{"compound": "SrPu(BO3)2", "space_group": "R-3", "method": "r²SCAN+U", "abs(m_spin) on Pu (SOC) [μB]": 3.43, "net spin moment with SOC [μB per formula unit]": 3.84}
{"compound": "Cs4MgCl6", "space_group": "R-3c", "method": "r²SCAN+rVV10", "formation enthalpy [eV atom⁻¹]": -2.33}
{"compound": "Sr2PdCu", "space_group": "P21/m", "method": "r²SCAN", "interband contribution to ε_2 at 3 eV": 7.0, "interband contribution to ε_2 at 5 eV": 2.9}
{"compound": "PbNbS2", "space_group": "P63/mmc", "method": "r²SCAN", "interband contribution to ε_2 at 0.5 eV": 14, "interband contribution to ε_2 at 0.75 eV": 9.2, "interband contribution to ε_2 at 1 eV": 8.4, "interband contribution to ε_2 at 1.25 eV": 4.2, "interband contribution to ε_2 at 1.5 eV": 13, "interband contribution to ε_2 at 2 eV": 10}
{"compound": "C32H32N2O2", "space_group": "P-1", "method": "r²SCAN+rVV10", "average electron effective mass [m0]": 1.20}
{"compound": "La3ZnIn3", "space_group": "C2/m", "method": "r²SCAN", "5s-projected electron count per In site in the occupied bands": 1.2, "centroid of the occupied In 5s PDOS (E_F = 0) [eV]": -5.37, "5p-projected electron count per In site in the occupied bands": 2.4, "centroid of the occupied In 5p PDOS (E_F = 0) [eV]": -1.52}
{"compound": "C12H12Br2CdN2O2", "space_group": "P-1", "method": "r²SCAN+rVV10", "elastic stiffness constant C44 [GPa]": 24.8, "elastic stiffness constant C55 [GPa]": 14.6, "elastic stiffness constant C66 [GPa]": 9.1, "elastic stiffness constant C14 [GPa]": -0.2, "elastic stiffness constant C15 [GPa]": -2.5, "elastic stiffness constant C16 [GPa]": -0.4}
{"compound": "adamite (Zn2(AsO4)(OH))", "method": "r²SCAN", "nearest-neighbour H–O distance [Å]": 0.97, "nearest-neighbour As–O distance [Å]": 1.69, "nearest-neighbour Zn–O distance [Å]": 2.01}